{"formula": "chlorine incorporated in place of oxygen in an amorphous Ga-Zn-O network (Ga-to-Zn ratio of 1 to 5)", "case": "at the oxygen site with four zinc nearest neighbours at 1.96, 2.00, 2.02 and 2.03 Å prior to defect formation", "xc": "DD-PBE0", "remark": "a learned potential made the glass; not checked against measurements; one site in one model", "Fermi level, counted upwards from the conduction band minimum, at which the ion takes two electrons and parts into a neutral O vacancy and a distant ion (charge +1) [eV]": 0.03}
{"formula": "Si(110), with one H on each top Si atom, then modified (added H: 6.4 per nm²)", "case": "recoil ejection of SiH3 from the surface, kick along the outward normal to the group SiH3 as a whole, which has 1 Si-Si bond to the surface and whose Si lies 1.36 Å below the highest atom, 1.25 nm² cell at 0 K", "xc": "r²SCAN molecular dynamics", "remark": "this method missed its lab check on differences between elements' cohesive energies; the threshold for a recoil of one of its atoms alone could be quite different", "recoil ejection threshold [eV]": 5.00, "threshold recoil energy divided by the unrelaxed removal energy": 1.61}